According to r2SCAN on r2SCAN+rVV10 geometries, a surface O atom (bonded to H and 2 Hf, and to Hf of the adsorbate; 0.2 Å above the adsorbate-free surface's top heavy atom) beside the adsorbed product of the step O-HfCl3* + H2O → O-HfCl2(OH)* + HCl (earlier: HfCl4 binds at O-H and loses Cl as HCl) on hydroxylated (001) surface of monoclinic HfO2 with 7.6 bridging OH groups per nm² (adsorbed at a surface density of 0.95 × 10¹⁴ per cm²) (remark: the product may have lower forms) has a net Bader charge of the oxygen atom in the ground state of -1.36 e and a Bader charge on O in the core-hole state, including the charge of the hole of -0.87 e.

According to r2SCAN, the Sc-H pair (Sc_Hf–H_i) in ordered Hf0.5Zr0.5O2 in Pc (defect with net charge -2 in the polar orthorhombic polymorph, (001) planes occupied alternately by hafnium and zirconium) has an atoms-in-molecules (AIM) charge of one oxygen atom 2.7 Å from the defect's center of -1.35 e, an atoms-in-molecules (AIM) charge of one oxygen atom 3.1 Å from the defect's center of -1.33 e, an avg. Bader charge (2 O sites, 3.2 Å from defect center) of -1.33 e, an atoms-in-molecules (AIM) charge of one oxygen atom 3.3 Å from the defect's center of -1.35 e, an avg. Bader charge (2 O sites, 3.4 Å from defect center) of -1.34 e and an atoms-in-molecules (AIM) charge of one hafnium atom 3.8 Å from the defect's center of 2.65 e.

At the r2SCAN on r2SCAN+rVV10 geometries level, an O atom (in C5CrO5; bonded to C; 5.4 Å above the adsorbate-free surface's top heavy atom) of the adsorbed product of the step Cr(CO)6 → Cr(CO)5* + CO on hydroxylated α-Al2O3(0001) surface with 15.3 bridging OH groups per nm² (adsorbed at a surface density of 0.73 × 10¹⁴ per cm²) (remark: the product may have lower forms) shows a net Bader charge of the oxygen atom in the ground state of -1.16 e, a Bader charge on O in the core-hole state, including the charge of the hole of -0.67 e and a ΔN_Bader of the adsorbate (core-hole state minus ground state, overestimates charge transfer) of 0.15.

According to r2SCAN, the Zr-O pair (Zr_Ga–O_i) in β-Ga2O3 (-1 charge state, on the gallium site with 6 oxygen neighbors between 1.94 and 2.07 Å) has an atoms-in-molecules (AIM) charge of one oxygen atom 1.0 Å from the defect's center of -1.26 e, an avg. Bader charge (2 O sites, 1.9 Å from defect center) of -1.30 e, an avg. Bader charge (2 Ga sites, 2.3 Å from defect center) of 1.95 e, an atoms-in-molecules (AIM) charge of one oxygen atom 2.4 Å from the defect's center of -1.34 e, an atoms-in-molecules (AIM) charge of one oxygen atom 2.6 Å from the defect's center of -1.32 e and an atoms-in-molecules (AIM) charge of one oxygen atom 2.8 Å from the defect's center of -1.31 e.

According to r2SCAN on r2SCAN+rVV10 geometries, a surface O atom (bonded to 5 La; 3.3 Å below the adsorbate-free surface's top heavy atom) beside the adsorbed product of the step O-Zr(NEtMe)3* + H2O → O-Zr(NEtMe)2(OH)* + HNEtMe (earlier: Zr(NEtMe)4 binds at O-H and loses NEtMe as HNEtMe) on hydroxylated h-La2O3(0001) with 10.0 OH nm⁻² (adsorbed at a surface density of 0.83 × 10¹⁴ per cm²) (remark: one of several forms of this termination; the surface is metastable, as it has a lower form; the product may have lower forms) has a net Bader charge of the oxygen atom in the ground state of -1.40 e.

According to r2SCAN, the Sc-H pair (Sc_Zr–H_i) in baddeleyite (ZrO2) (net charge 0 e) has an atoms-in-molecules (AIM) charge of one oxygen atom 2.9 Å from the defect's center of -1.35 e, an avg. Bader charge (2 O sites, 3.1 Å from defect center) of -1.35 e, an atoms-in-molecules (AIM) charge of one oxygen atom 3.2 Å from the defect's center of -1.30 e, an avg. Bader charge (2 Zr sites, 3.3 Å from defect center) of 2.66 e, an atoms-in-molecules (AIM) charge of one oxygen atom 3.6 Å from the defect's center of -1.36 e and an atoms-in-molecules (AIM) charge of one oxygen atom 3.7 Å from the defect's center of -1.36 e.

At the r2SCAN on r2SCAN+rVV10 geometries level, a surface O atom (bonded to Si, and to Mo of the adsorbate; 0.4 Å below the adsorbate-free surface's top heavy atom) beside the adsorbed product of the step O-Mo(NtBu)2(NMe2)* + H2S → O-Mo(NtBu)2(SH)* + HNMe2 (earlier: Mo(NtBu)2(NMe2)2 binds at O-H and loses NMe2 as HNMe2) on α-cristobalite SiO2(101) with 4.9 single silanols per nm² (coverage 0.61 per nm²) (remark: the product may have lower forms) shows a net Bader charge of the oxygen atom in the ground state of -1.41 e and a Bader charge on O in the core-hole state, including the charge of the hole of -0.83 e.

At the r2SCAN on r2SCAN+rVV10 geometries level, an O atom (in C2H3O2; bonded to C, and to Ti of the surface; one of 2 alike) of reacted acetic acid (split into C2H3O2 (on Ti) and H (on O)) on bare rutile TiO2(110) (coverage 0.87 per nm²) (remark: other products may be lower) shows a net Bader charge of the oxygen atom in the ground state of -1.20 e, a Bader charge on O in the core-hole state, including the charge of the hole of -0.72 e and a ΔN_Bader of the adsorbate (core-hole state minus ground state, overestimates charge transfer) of 0.27.